DFT results

Task: estimate the HSE06 on r2SCAN+rVV10 geometries result for tetragonal (P42/nmc) ZrO2 (clamped to the polar phase's (101) plane at +1% biaxial strain, in its own lowest orientation) (remark: not checked against measurements).
Answer: highest occupied state relative to that of the polar Pca2_1 film (anion alignment) -0.22 eV and ΔE_CBM vs polar Pca21 film (anion alignment) -0.07 eV

Task: estimate the HSE06 on r2SCAN+rVV10 geometries result for In-doped monoclinic HfO2 (P21/c) with In on 6.25% of cation sites and charge-compensating vacancies on 1.56% of O sites (clamped to the polar phase's (001) plane at -2% biaxial strain, in its own lowest orientation, one quasi-random Hf30In2O63 cell) (remark: not checked against measurements).
Answer: highest occupied state relative to that of the polar Pca2_1 film (anion alignment) -0.11 eV and ΔE_CBM vs polar Pca21 film (anion alignment) -0.18 eV

Q: What does HSE06 on r2SCAN+rVV10 geometries give for monoclinic (P21/c) Hf0.5Zr0.5O2 with Sn on 6.25% of the cation sites (clamped to the polar phase's (111) plane at 0% biaxial strain, in its own lowest orientation, one quasi-random Hf15Zr15Sn2O64 cell) (remark: not checked against measurements; the monoclinic phase is strongly distorted)?
A: The highest occupied state relative to that of the polar Pca2_1 film (anion alignment) is -0.16 eV and the ΔE_CBM vs polar Pca21 film (anion alignment) is 0.08 eV.

Task: estimate the HSE06 on r2SCAN+rVV10 geometries result for the tetragonal polymorph of Hf0.5Zr0.5O2 (P42/nmc) (clamped to the polar phase's (011) plane at -1% biaxial strain, in its own lowest orientation, one quasi-random Hf16Zr16O64 cell) (remark: not checked against measurements).
Answer: highest occupied state relative to that of the polar Pca2_1 film (anion alignment) -0.16 eV and ΔE_CBM vs polar Pca21 film (anion alignment) 0.04 eV

Q: What does HSE06 on r2SCAN+rVV10 geometries give for P42/nmc tetragonal ZrO2, Lu on 6.25% of cation sites, compensating O vacancies on 1.56% of O sites (clamped to the polar phase's (111) plane at 0% biaxial strain, in its own lowest orientation, one quasi-random Zr30Lu2O63 cell) (remark: not checked against measurements)?
A: The highest occupied state relative to that of the polar Pca2_1 film (anion alignment) is -0.10 eV and the ΔE_CBM vs polar Pca21 film (anion alignment) is 0.64 eV.

Task: estimate the HSE06 on r2SCAN+rVV10 geometries result for Ga-substituted polar orthorhombic ZrO2 with Ga on 12.5% of cation sites and 3.12% of the O sites vacant to compensate it (clamped to the polar phase's (111) plane at 0% biaxial strain, in its own lowest orientation, one quasi-random Zr28Ga4O62 cell) (remark: not checked against measurements; the polar phase is strongly distorted; the best-oriented polar phase is strongly distorted).
Answer: highest occupied state relative to that of the polar Pca2_1 film (anion alignment) 0.00 eV and ΔE_CBM vs polar Pca21 film (anion alignment) 0.00 eV

Task: estimate the HSE06 on r2SCAN+rVV10 geometries result for Zn-doped monoclinic Hf0.5Zr0.5O2 (P21/c) with Zn on 3.12% of cation sites and charge-compensating vacancies on 1.56% of O sites (clamped to the polar phase's (111) plane at -2% biaxial strain, in its own lowest orientation, one quasi-random Zr16Hf15ZnO63 cell) (remark: not checked against measurements; the monoclinic phase is strongly distorted).
Answer: highest occupied state relative to that of the polar Pca2_1 film (anion alignment) -0.04 eV and ΔE_CBM vs polar Pca21 film (anion alignment) 0.20 eV

Q: What does HSE06 on r2SCAN+rVV10 geometries give for the polar Pca2₁ phase of Hf0.5Zr0.5O2 with 12.5 cat.% Ti (clamped to the polar phase's (111) plane at +2% biaxial strain, in its own lowest orientation, one quasi-random Hf14Zr14Ti4O64 cell) (remark: not checked against measurements)?
A: The highest occupied state relative to that of the polar Pca2_1 film (anion alignment) is 0.00 eV and the ΔE_CBM vs polar Pca21 film (anion alignment) is 0.00 eV.

Q: What does HSE06 on r2SCAN+rVV10 geometries give for antipolar Pbca-ZrO2 with 6.25% of the host cations replaced by tin (clamped to the polar phase's (001) plane at +2% biaxial strain, in its own lowest orientation, one quasi-random Zr30Sn2O64 cell) (remark: not checked against measurements)?
A: The highest occupied state relative to that of the polar Pca2_1 film (anion alignment) is -0.11 eV and the ΔE_CBM vs polar Pca21 film (anion alignment) is -0.25 eV.

Task: estimate the HSE06 on r2SCAN+rVV10 geometries result for tetragonal (P42/nmc) Hf0.5Zr0.5O2 with Be on 3.12% of the cation sites and compensating vacancies on 1.56% of the O sites (clamped to the polar phase's (111) plane at +2% biaxial strain, in its own lowest orientation, one quasi-random Zr16Hf15BeO63 cell) (remark: not checked against measurements; the tetragonal cell is distorted, and is tetragonal only on average).
Answer: highest occupied state relative to that of the polar Pca2_1 film (anion alignment) -0.11 eV and ΔE_CBM vs polar Pca21 film (anion alignment) 0.08 eV

Task: estimate the HSE06 on r2SCAN+rVV10 geometries result for monoclinic (P21/c) ZrO2 with La on 6.25% of the cation sites and compensating vacancies on 1.56% of the O sites (clamped to the polar phase's (001) plane at -1% biaxial strain, in its own lowest orientation, one quasi-random Zr30La2O63 cell) (remark: not checked against measurements).
Answer: highest occupied state relative to that of the polar Pca2_1 film (anion alignment) -0.06 eV and ΔE_CBM vs polar Pca21 film (anion alignment) 0.04 eV

Task: estimate the HSE06 on r2SCAN+rVV10 geometries result for antipolar orthorhombic (Pbca) Hf0.5Zr0.5O2 doped with 6.25 cat.% Mg, charge-compensated by oxygen vacancies on 3.12% of the O sites (clamped to the polar phase's (001) plane at 0% biaxial strain, in its own lowest orientation, one quasi-random Hf15Zr15Mg2O62 cell) (remark: not checked against measurements).
Answer: highest occupied state relative to that of the polar Pca2_1 film (anion alignment) -0.06 eV and ΔE_CBM vs polar Pca21 film (anion alignment) -0.10 eV